| compound | case | theory | remark | result |
|---|---|---|---|---|
| SiF overlayer on Mo(321) | cell cross-section 1.11 nm^2 | rev-vdW-DF2 | - | mean formation energy per adsorbate (11.7 per nm², against HF(g), SiH4(g) and H2(g)) -2.42 eV |
| an adlayer of N(CH3)2 on Si/Ti-terminated C54-TiSi2(131) (axes a < b < c) | 1.11 nm² cell | rev-vdW-DF2 | not checked against measurements; a forced packing, past saturation | mean formation energy per adsorbate (6.3 per nm², against CH4(g), NH3(g) and H2(g)) 1.65 eV |
| an adlayer of atomic Si on Ru(10-11) | 0.93 nm² cell | RPBE//rev-vdW-DF2 | - | mean formation energy per adsorbate (1.1 per nm², against SiH4(g) and H2(g)) -1.67 eV; mean formation energy per adsorbate (4.3 per nm², against SiH4(g) and H2(g)) -1.52 eV; mean formation energy per adsorbate (7.6 per nm², against SiH4(g) and H2(g)) -1.27 eV; mean formation energy per adsorbate (9.7 per nm², against SiH4(g) and H2(g)) -1.10 eV; mean formation energy per adsorbate (11.9 per nm², against SiH4(g) and H2(g)) -1.01 eV; mean formation energy per adsorbate (15.1 per nm², against SiH4(g) and H2(g)) -0.91 eV |
| C5H5 adsorbed on Ir(111) | cell cross-section 1.61 nm^2 | RPBE//rev-vdW-DF2 | not checked against measurements; at best metastable in rev-vdW-DF2; a forced packing, past saturation | mean formation energy per adsorbate (5.0 per nm², against CH4(g) and H2(g)) 7.98 eV |